formula, system, functional, remark, "adsorption energy, defined as E(adsorbate/surface) − E(surface) − E(free adsorbate) [eV]"
RuO4 on the (0001) face of low-quartz SiO2 bearing 9.7 geminal silanol groups per nm², "intact molecule, surface coverage 0.70 nm^-2", RPA@PBEsol//r2SCAN+rVV10, not checked against measurements, -0.27